Crystal; Space group; Case; Functional; Remark; Defect formation energy [eV]
triclinic Al3Na7O8; P-1, No. 2; neutral sodium vacancy (site 7 of 7), 36-atom cell, from the pure elements; r2SCAN+rVV10; doubtful: it includes the strain energy of another functional's geometry; 3.82
α-Mn3O4; -; neutral manganese vacancy (site 1 of 2), 28-atom cell, O-rich; r2SCAN+rVV10; "not the ground state; doubtful: it includes the strain energy of another functional's geometry"; -0.99
tetragonal Ga5Pd; I4/mcm, No. 140; neutral gallium vacancy (10-fold site), 48-atom cell, Ga-rich; MACE-MPA-0 (machine-learned potential); -; 0.30
orthorhombic ordered Ge0.375Si0.625; Amm2, No. 38; neutral interstitial copper atom, under +1% of biaxial strain in the (100) plane ({110} on the underlying cubic axes), 32-atom cell, Ge-rich; LDA; doubtful: it includes the strain energy of another functional's geometry; 1.45
orthorhombic ordered Sn0.5Ge0.25Si0.25O2; Cmm2, No. 35; neutral oxygen vacancy (site 3 of 4), 24-atom cell, from the pure elements; MACE-MPA-0 (machine-learned potential); -; 3.90
InGa3Al2P6; P3m1; neutral In-on-Ga antisite (site 2 of 3), 36-atom cell, from the pure elements; PBE; -; 0.44
monoclinic ordered CdS0.5Se0.375Te0.125; Pm, No. 6; neutral sulfur antisite on the selenium site (site 3 of 3), 32-atom cell, from the pure elements; PBE; -; -0.02
tetragonal VTa2C3; I4/mmm, No. 139; neutral carbon vacancy (next to 5 Ta and 1 V), 30-atom cell, from the pure elements; rev-vdW-DF2; doubtful: it includes the strain energy of another functional's geometry; 0.86
WMoGe2Si2; Amm2; neutral W-on-Mo antisite, 36-atom cell, from the pure elements; r2SCAN+SOC; doubtful: it includes the strain energy of another functional's geometry; 0.65
Sr2CaTa3O9; P4/mmm; neutral Ca-on-Sr antisite, 30-atom cell, from the pure elements; PBEsol; -; 0.51
tetragonal ordered Mg0.5Cd0.5GeAs2; I-4, No. 82; neutral cadmium self-interstitial, 32-atom cell, from the pure elements; PBEsol; doubtful: it includes the strain energy of another functional's geometry; 1.43
rhombohedral ordered ScIn0.5Al0.5O3; R3, No. 146; neutral scandium vacancy (site 2 of 2), 40-atom cell, from the pure elements; BLYP; doubtful: it includes the strain energy of another functional's geometry; 12.77
rhombohedral MnO; R-3m, No. 166; neutral oxygen vacancy, 28-atom cell, Mn-rich; LDA; doubtful: it includes the strain energy of another functional's geometry; 2.18
trigonal MoNbSSe3; P3m1, No. 156; neutral selenium antisite on the sulfur site, 24-atom cell, from the pure elements; LDA; doubtful: it includes the strain energy of another functional's geometry; 0.75
rhombohedral Hf3Ge3N8; R3, No. 146; neutral nitrogen vacancy (next to 1 Ge and 2 Hf), 28-atom cell, from the pure elements; PET-OMat-S (machine-learned potential); -; 2.52
ZnSiO3; Imm2; neutral O vacancy (site 1 of 4), 30-atom cell, from the pure elements; PBEsol; -; 5.32
trigonal AlNbTiC; P-3m1, No. 164; neutral niobium antisite on the titanium site, 32-atom cell, from the pure elements; revPBE; doubtful: it includes the strain energy of another functional's geometry; 0.25
rhombohedral Pb2GaHg2Pt; R-3m, No. 166; neutral lead vacancy, 24-atom cell, from the pure elements; PET-OMat-S (machine-learned potential); -; 0.83
rhombohedral ordered Mg0.8Zn0.2O; R-3m, No. 166; neutral interstitial lithium atom, 40-atom cell, from the pure elements; LDA; doubtful: it includes the strain energy of another functional's geometry; 3.17
rhombohedral Sb; R-3m; neutral H interstitial, 32-atom cell, from the pure elements; PBEsol; -; 0.97
paraelectric SbSI; Pnma; neutral S vacancy, 24-atom cell, from the pure elements; r2SCAN+D3(BJ); -; 1.59
monoclinic AlGa3In2As6; Cm, No. 8; neutral indium vacancy (site 2 of 2), 36-atom cell, from the pure elements; LDA; doubtful: it includes the strain energy of another functional's geometry; 2.95
SiGe7; R3m; neutral Ge vacancy (site 3 of 3), under +1.6% of biaxial strain in the (111) plane, 32-atom cell, Si-rich; PBE; doubtful: it includes the strain energy of another functional's geometry; 2.76
layered TiLiO2; R-3m, No. 166; neutral lithium vacancy, 28-atom cell, from the pure elements; WC; doubtful: it includes the strain energy of another functional's geometry; 1.76